{"formula": "diamond cubic Si", "sg": "Fd-3m", "case": "Ag on Si's site, charge +1", "xc": "HSE06 hybrid DFT", "remark": "rough, as its electronic state depends on the k-points; rough, as an atom is too loosely held to be harmonic; the force constants are rough", "on-site force constant of Ag (softest direction) [eV/Å²]": 4.8, "on-site force constant of Ag (intermediate direction) [eV/Å²]": 5.4, "on-site force constant of Ag (stiffest direction) [eV/Å²]": 9.5}